{"compound": "α-quartz SiO2(10-10) surface with 7.6 vicinal Si-OH groups per nm²", "system": "etch step (*O)SiF3 + H2O(g) → *OH + SiF3(OH)(g) (H2O breaking the last Si-O back bond; once the site has reacted with 2 HF), 1.31 nm² cell", "method": "HSE06-D3(BJ)//r2SCAN+rVV10 with a ωB97M-V cluster correction", "remark": "r2SCAN+rVV10 missed its lab check on barriers", "forward barrier from the adsorbed state [eV]": 1.35, "E_TS (relative to separated reactants) [eV]": 0.67, "activation energy of the reverse reaction starting from the adsorbed products [eV]": 1.30}